monoclinic rhodium manganese nickel selenide RhMnNi₂Se₈ (#12), at 4 GPa | r²SCAN+rVV10 (remark: not the ground state) | net magnetic moment: 0.23 μB per atom
tetragonal WCo₄Ti₅ intermetallic (#123) | DFT-PBEsol | formation energy: -0.32 eV per atom
tetragonal yttrium palladium arsenide YPdAs₂ (#129) | PET-OMat-S (machine-learned potential) | elastic constant C44: 50.65 GPa | Poisson's ratio (Hill average): 0.295 | longitudinal speed of sound in a polycrystal: 4.396 km/s | transverse speed of sound in a polycrystal: 2.372 km/s | elastic Debye temperature: 291.6 K
rhombohedral vanadium indium nitride V₂InN (#160) | DFT-PBEsol | volume: 12.7 Å³ per atom